1. RuTi (Pm-3m), Al on Ti's site, rich limits set by the pure elements or spontaneous vacancies, ignoring other compounds: DFT-r2SCAN (remark: not checked against measurements) solution energy (Ru-rich, Al from bulk Al) -2.09 eV, solution energy (Ti-rich, Al from bulk Al) -0.40 eV
2. cubic Rh (Fm-3m), F interstitial defect (F_i), lowest-energy site, F coordinated by 4 Rh, F from HF with H2 released: PBEsol on rescaled r2SCAN geometries (remark: not checked against measurements) solution energy (without zero-point energy) 5.86 eV, solution energy (with zero-point energy from r2SCAN) 5.84 eV
3. organosilicate glass (SiCOH) with CH3/Si = 1 (Si22C22O33H66 model), one N2 molecule, deepest energy well in a single cell, centered 2.39 Å from the closest atom of the undisturbed matrix, with a closest contact of 2.76 Å between N and H: r2SCAN+rVV10 (remark: not checked against measurements; the glass is a bond-switching model) solution energy (from the free gas, negative if bound) -0.22 eV, zero-point correction to the solution energy 0.03 eV
4. interstitially incorporated Mg in amorphous Zr2Al2O7, charge q = +2, E_F − E_VBM = E_g/2, mean of the per-cell minimum-energy sites: DD-PBE0 on r2SCAN geometries (remark: not checked against measurements; a learned potential made the glass) solution energy (against a free Mg atom) -4.70 eV
5. single K impurity atom in glassy SiOₓ with x = 1.5, charge q = +1, E_F − E_VBM = E_g/2, mean of the per-cell minimum-energy sites: r2SCAN+rVV10 on r2SCAN geometries (remark: not checked against measurements; the glass is a bond-switching model) solution energy (against bulk K) -1.81 eV, solution energy (against a free K atom) -2.73 eV
6. interstitially incorporated Rh in amorphous W2C, initial guess: largest voids, structure relaxed, mean across sites: RPBE on r2SCAN geometries (remark: not checked against measurements; a learned potential made the glass; the glass settled further at some sites) solution energy (against bulk Rh) 0.38 eV
7. cubic Al2Pt (Fm-3m), C interstitial defect (C_i), preferred site, C with 1 Pt and 4 Al as neighbors, host Pt displaced from regular lattice positions, CH4 as C source and H2 as by-product: r2SCAN+rVV10 on rescaled r2SCAN geometries (remark: not checked against measurements; a lower, broken-up form of the interstitial isn't counted) solution energy (without zero-point energy) 4.00 eV, solution energy (with zero-point energy from r2SCAN) 3.44 eV
8. amorphous phase of AlN, one H2O molecule, deepest energy well in a single cell, centered 1.83 Å from the closest atom of the undisturbed matrix, with a closest contact of 1.36 Å between H and N: r2SCAN+rVV10 (remark: not checked against measurements; a learned potential made the glass; bonds of the glass change; for the intact gas, which may also react with the glass) solution energy (from the free gas, negative if bound) 2.88 eV, zero-point correction to the solution energy 0.13 eV
9. orthorhombic TiSi2 (Fddd), Li replacing Ti (Li_Ti): optB86b-vdW on r2SCAN geometries (remark: not checked against measurements) solution energy (against bulk Li and bulk Ti) 2.63 eV
10. cubic AlNi (Pm-3m), C bound to the Al vacancy, C next to 5 Ni and 1 Al, host Ni displaced off the lattice sites, including the vacancy's formation, C taken from CH4 with release of H2, removed Al referred to the pure element: DFT-r2SCAN (remark: not checked against measurements) solution energy (without zero-point energy) 5.47 eV, solution energy (with zero-point energy) 4.91 eV
11. a-Si:H (10% H, H12Si108 cell), one N2 molecule, deepest energy well in a single cell, centered 2.35 Å from the closest atom of the undisturbed matrix, with a closest contact of 2.35 Å between N and H: r2SCAN+rVV10 (remark: not checked against measurements; a learned potential made the glass; for the intact gas, which may also react with the glass) solution energy (from the free gas, negative if bound) 0.05 eV, zero-point correction to the solution energy 0.03 eV
12. orthorhombic NiSi (Pnma), P interstitial defect (P_i), most stable site, P takes a site of Ni and pushes that atom out, P next to 3 Ni and 4 Si, host Ni displaced off the lattice sites, P taken from P2 gas: DFT-r2SCAN (remark: not checked against measurements) solution energy (without zero-point energy) 1.81 eV, solution energy (with zero-point energy) 1.85 eV
13. hexagonal TaN (P-6m2), Mo replacing Ta (Mo_Ta), chemical potentials bounded by the elemental phases or spontaneous vacancy formation, competing compounds not considered: RPBE on r2SCAN geometries (remark: not checked against measurements) solution energy (Ta-rich, Mo from bulk Mo) 1.38 eV, solution energy (N-rich, Mo from bulk Mo) -0.51 eV
14. amorphous phase of Al2SiO5, one H2 molecule, deepest energy well in a single cell, centered 2.56 Å from the closest atom of the undisturbed matrix, with a closest contact of 2.24 Å between H and O: rev-vdW-DF2 on r2SCAN+rVV10 geometries (remark: not checked against measurements; a learned potential made the glass) solution energy (from the free gas, negative if bound) -0.02 eV
15. orthorhombic IrSi (Pnma), O bound to the Si vacancy, 2 Si and 1 Ir around the O atom, energy to form the vacancy counted, O2 gas as the O source, removed Si placed in a pure Si reservoir: DFT-r2SCAN (remark: not checked against measurements) solution energy (without zero-point energy) 2.39 eV, solution energy (with zero-point energy) 2.41 eV
16. amorphous phase of ZrO2, one Kr atom, deepest energy well in a single cell, centered 2.08 Å from the closest atom of the undisturbed matrix, with a closest contact of 2.70 Å between Kr and O: rev-vdW-DF2 on r2SCAN+rVV10 geometries (remark: not checked against measurements; a learned potential made the glass) solution energy (from the free gas, negative if bound) 2.03 eV